DFT results

tetragonal AgInS2, Ti_In center, 1 of 10 replaced / r2SCAN meta-GGA / substitution energy E_sub: -1.32 eV
AlBP2 [Pmn21], (100) surface, 5.2 Å film / MACE-MPA-0 (machine-learned potential) / surface energy per unit area: 0.50 J/m2